Computed values

| Compound | Space group | Theory | Bulk modulus K [GPa] |
|---|---|---|---|
| orthorhombic TmNiB<sub>4</sub> | No. 55 | r²SCAN | 212 |
| tetragonal Li<sub>4</sub>UO<sub>5</sub> | No. 87 | r²SCAN | 88 |